Calculations on GeBi2Te4 (space group I-4m2) with DFT (LDA) yield a formation energy from the elements of -0.04 eV atom⁻¹. Measurements on GeBi2Te4 (R-3m) find a formation enthalpy of -114 kJ/mol. With DFT-PBEsol, we obtain for wurtzite Si0.5Ge0.5 (space group #186) an elastic stiffness coefficient c33 of 190.4 GPa, an elastic stiffness coefficient c44 of 45.00 GPa, a Hill-averaged Poisson ratio of 0.216, an empirical Vickers hardness estimate of 8.578 GPa, a vL (polycrystal) of 6.307 km s⁻¹ and a polycrystalline transverse sound velocity of 3.794 km s⁻¹.